Computed values

rev-vdW-DF2 predicts that O absorbed interstitially just beneath the RuAl(110) surface with Al/Ru termination (O coverage 5.3 atoms/nm² (4 per cell), most weakly bound atom at its most stable site 2.15–4.3 Å below the surface, the rest staying adsorbed) (remark: this method missed its lab check on pure metals) has a ΔE vs. O(ads) of 2.13 eV.
r2SCAN+rVV10 on rescaled rev-vdW-DF2 geometries predicts that interstitial O in the Rh(111) subsurface (O coverage 14.2 atoms/nm² (8 per cell), most weakly bound atom at its most stable site 2.15–4.3 Å below the surface, the rest staying adsorbed) (remark: the same calculation in rev-vdW-DF2 missed its lab check on pure metals; the slab may have a lower magnetic state) has a ΔE vs. O(ads) of 1.84 eV.
BEEF-vdW on rescaled rev-vdW-DF2 geometries predicts that an interstitial O atom just below the stepped (10-15) surface of ruthenium (15 O* per cell, areal density 14.8 nm⁻², weakest-binding one moved to its minimum-energy site in the first 2.15 Å under the surface, other O* staying adsorbed) (remark: the same calculation in rev-vdW-DF2 missed its lab check on pure metals) has a ΔE vs. O(ads) of 1.48 eV.
BEEF-vdW on rescaled rev-vdW-DF2 geometries gives O at a subsurface interstitial site of Al-terminated NiAl(100) (1.5 O atoms/nm², lowest-energy site 2.15–4.3 Å below the surface) (remark: the same calculation in rev-vdW-DF2 missed its lab check on pure metals) a ΔE vs. O(ads) of 3.31 eV.
RPBE on rescaled rev-vdW-DF2 geometries predicts that subsurface interstitial O under the Ni-terminated δ-Ni2Si(100) surface (axes b < a < c, 1.9 O atoms/nm², most stable site 2.15 to 4.3 Å deep) (remark: the same calculation in rev-vdW-DF2 missed its lab check on pure metals) has a ΔE vs. O(ads) of 2.88 eV.
r2SCAN+rVV10 on rescaled rev-vdW-DF2 geometries gives O absorbed interstitially just beneath the CoSi(100) surface with Co/Si termination (8 O* per cell, areal density 10.3 nm⁻², weakest-binding one moved to its minimum-energy site in the first 2.15 Å under the surface, other O* staying adsorbed) (remark: the same calculation in rev-vdW-DF2 missed its lab check on pure metals; the slab may have a lower magnetic state; reference state: metastable, as a structure with a displaced host atom lies lower) a ΔE vs. O(ads) of 1.30 eV.
RPBE on rescaled rev-vdW-DF2 geometries gives O at a subsurface interstitial site of Si-terminated ZrSi2(021) (axes c < a < b, the most weakly bound atom of an adsorbed layer of 9.8 O atoms/nm² (6 per cell), with the others left on the surface, most stable site 2.58 to 5.16 Å deep) (remark: the same calculation in rev-vdW-DF2 missed its lab check on pure metals) a ΔE vs. O(ads) of 2.10 eV.
BEEF-vdW on rescaled rev-vdW-DF2 geometries predicts that subsurface interstitial O under the Si-terminated hexagonal MoSi2(10-11) surface (O coverage 5.6 atoms/nm² (4 per cell), most weakly bound atom at its most stable site 2.15–4.3 Å below the surface, the rest staying adsorbed) (remark: the same calculation in rev-vdW-DF2 missed its lab check on pure metals) has a ΔE vs. O(ads) of 3.46 eV.